Ga$_2$O$_3$ with an amorphous structure, O atom (bonded to 3 Ga; 3.14 Å from the defect) at interstitial H (charge +1; as a hydroxyl; nearest metals Ga at 2.4 Å, Ga at 2.5 Å, Ga at 3.0 Å, Ga at 3.1 Å and Ga at 3.2 Å) by r2SCAN meta-GGA (remark: not checked against measurements; a learned potential made the glass; without the cell's charged background, about 0.2 eV higher per unit of positive charge; with the core hole its sign may differ) → initial-state chemical shift of the O 1s binding energy from its mean in the defect-free film 0.90 eV, initial-state O 1s core-level binding energy shift relative to the same atom in the defect-free structure 0.29 eV
gas-phase protolysis Ta(N(CH$_3$)$_2$)5 + HI → Ta(N(CH$_3$)$_2$)4I + HN(CH$_3$)$_2$ by ωB97X-D3(BJ) → S(products) − S(reactants) at 298 K and 1 bar 51.9 J/(mol K), zero-point energy difference (products minus reactants) 13.2 kJ/mol
β-Si3N4(0001) with 6.0 OH and 6.0 NH per nm², ordered monolayer of the silanetriol C11H27NO3Si (O-H* + R-Si(OH)3 → O-Si(OH)2R* + H2O, R = 11-aminoundecyl), 4 molecules per nm², 2 per cell by BEEF-vdW on rev-vdW-DF2 geometries (remark: not checked against measurements; the silanes aren't cross-linked; the uncoated surface has a lower, rebuilt form) → per-molecule reaction energy ΔE$_r$ (from the uncoated surface and gaseous reactant, ΔE$_r$ < 0 favorable) -0.81 eV
AlAs (F-43m) with 6.25% of the As atoms replaced by Si (1.4×10²¹ cm⁻³), neutral dopants on a regular lattice, r2SCAN cell of the dopant-free crystal, SOC off by LAK on r2SCAN geometries (remark: not checked against measurements) → penetration of the Fermi level into the valence band 0.182 eV, Fermi level position below the conduction band minimum 2.169 eV
IrSi [Pnma], Cl trapped at a vacancy of Ir, Cl next to 4 Si and 1 Ir by r2SCAN meta-GGA (remark: not checked against measurements; the small cell strains the interstitial, raising its energy) → interstitial Cl–vacancy binding energy without zero-point correction (positive = attractive) 3.34 eV, ZPE-corrected binding energy of interstitial chlorine to the vacancy (positive for attraction) 3.36 eV
amorphous InGaO_x (In/Ga = 1/1), In atom (bonded to 5 O; 3.71 Å from the defect) at an O vacancy holding one H (charge +1; as H on metal; the missing O was bonded to 3 Ga; nearest metals Ga at 1.7 Å, Ga at 2.0 Å, Ga at 2.3 Å, Ga at 3.3 Å and In at 3.5 Å) by LAK on r2SCAN geometries (remark: such values missed their lab check, which had only other elements; a learned potential made the glass) → ¹¹⁵In NQCC (C_Q) -221 MHz
cubic Mo$_3$Si (trimolybdenum silicide) [Pm-3n, no. 223], self-supporting film (orientation (100), thickness 0.92 nm), 7-layer slab, Mo/Si-terminated on both sides, transport along the lower-conductivity in-plane <100> direction at 300 K by r2SCAN meta-GGA (remark: not checked against measurements) → Sharvin conductance per unit width 8.51 G₀/nm, Sharvin conductance per unit cross section G$_{Sh}$/A 0.719 ×10¹⁵ S/m², (G$_{bal}$/A)/(G$_{bal}$/A)_bulk 0.871, bulk-normalized conductivity (CRTA, same τ as bulk) 0.581
the gas-phase reaction HfCp2Cl2 + Si(NH2)4 → Hf(NH2)CpCl2 + Si(NH2)3(cyclo[CHCHCHCHCH]), second reactant: a molecular model of an amino group; surface modeled: silicon nitride by ωB97X-D3(BJ) → S(products) − S(reactants) at 298 K and 1 bar 54.3 J/(mol K), zero-point energy difference (products minus reactants) -10.7 kJ/mol